| Crystal | System | Theory | Remark | ⁷¹Ga quadrupole coupling constant (C_Q) [MHz] |
|---|---|---|---|---|
| amorphous In-Ga oxide (In:Ga = 1:5) | Ga atom (bonded to 4 O; 2.99 Å from the defect) at an O vacancy with two H 3.9 and 4.1 Å away (charge 0; as two H on metals; the missing O was bonded to 3 Ga; the metals nearest to the vacant site are Ga at 2.1 Å, Ga at 2.1 Å, Ga at 2.8 Å, Ga at 2.9 Å and Ga at 2.9 Å) | LAK on r2SCAN geometries | such values missed their lab check; a learned potential made the glass; includes a lasting rearrangement of the glass | 21.5 |